Simulation summary

Calculations on Sr2Mg2SiGe (space group Pmc21) with r²SCAN yield a median photon energy hν for optical transitions of 2.450 eV.
Calculations on HfV2WO10 (space group P4) (at 10 GPa) with mTASK yield a median photon energy hν for optical transitions of 6.706 eV.